Simulation summary

formula	case	method	remark	result
wurtzite AlN	Zn–H defect pair (Zn_Al–H_i), charge -1, spin 1/2, about Cs symmetry, nucleus: N with 3 Al at 1.84 to 1.88 Å, 1 Zn at 2.04 Å and 1 H at 2.07 Å, 2.07 Å from the atom with the most spin, mean of 2 alike	DD-PBE0 on HSE06 geometries	this charge is never the stable one	a_iso(¹⁴N) 17.8 MHz; nitrogen-14 anisotropic hyperfine parameter (A∥ − a)/2 4.41 MHz; integrated spin magnetization in the atom's Voronoi volume 0.081 electrons
hexagonal GaN	Al–Mn defect pair (Al_Ga–Mn_Ga), charge 0, spin 2, about Cs symmetry, nucleus: N with 1 Al at 1.87 Å, 2 Ga at 1.94 Å and 1 Mn at 2.02 Å, 2.02 Å from the atom with the most spin	r2SCAN on HSE06 geometries	in a test radical the isotropic part was over 25% off the all-electron value	a_iso(¹⁴N) 3.64 MHz; nitrogen-14 anisotropic hyperfine parameter (A∥ − a)/2 0.72 MHz
hexagonal BN	B–Mg defect pair (B_N–Mg_B), at the measured lattice, charge +2, spin 1/2, about Cs symmetry, nucleus: N with 3 B at 1.45 to 1.49 Å, 3.11 Å from the atom with the most spin, mean of 2 alike	PBEsol on HSE06 geometries	-	a_iso(¹⁴N) 0.58 MHz; nitrogen-14 anisotropic hyperfine parameter (A∥ − a)/2 1.48 MHz; ¹⁴N quadrupole coupling constant e²qQ/h 0.84 MHz; integrated spin magnetization in the atom's Voronoi volume 0.027 electrons